gaseous LaCl2Br⁺, doublet, cation of: bromodichlorolanthanum by ωB97X-D3(BJ) => shortest La-Cl distance (center to ligand) 2.496 Å, longest La-Cl distance (center to ligand) 2.627 Å, La-Br distance 2.823 Å, smallest Br-La-Cl angle 61 degrees, largest Br-La-Cl angle 109 degrees, Cl-La-Cl angle 111 degrees